Computed values

NaCuSe (space group P4/nmm), Pb substituting for Cu, 1 in 8 | DFT (PBEsol) | mean dopant–neighbour distance over the 4 closest atoms: 2.850 angstrom | lattice volume change on a per-atom basis: 11.23 %
bcc W, Mn$_{W}$ defect, 1/32 substitution | r²SCAN+rVV10 | density of states N(E) averaged over approximately E$_{F}$ ± 0.4 eV: 0.427 states/eV per atom | DOS spin polarization near E$_{F}$: 8.98 % | net spin magnetic moment per cell: 2.854 μ_B | maximum local spin moment: 3.007 μ_B
FeF$_{2}$ (space group P4$_{2}$/mnm) | DFT (PBE) (remark: not the ground state) | net magnetic moment μ: 1.33 μ_B/atom [experiment: FeF2 (amorphous): saturation moment per atom = 1.3 μB (film, approximate; saturated at high field, below 21 K, magnetization)]
In3Al2P3As2 (space group R3m) | DFT (PBE) | calculated minimum vertical band gap: 0.496 eV
ordered Al$_{0.5}$In$_{1.5}$PO$_{5}$ (space group P1) | DFT (PBEsol) | heat of formation: -2.09 eV atom⁻¹
InAl$_{2}$B$_{3}$N$_{6}$ (space group P31m) | PET-MAD-S 1.6 (machine-learned potential) (remark: doubtful: the cell and its end members may not have kept one structure) | ΔH$_{mix}$ relative to AlBN$_{2}$ (P3m1) and InBN$_{2}$ (P3m1): 8.262 meV per atom
Mg4CdSe5 (space group R3m) | DFT (PBE) | calculated minimum vertical band gap: 1.633 eV
infinite-layer FeSrO$_{2}$, P$_{O}$ defect, P doping level: 12.5% | DFT (LDA) | density of states N(E) averaged over approximately E$_{F}$ ± 0.4 eV: 0.597 states/eV per atom | DOS spin polarization near E$_{F}$: -41.73 % | net spin magnetic moment per cell: 12.71 μ_B | maximum local spin moment: 3.018 μ_B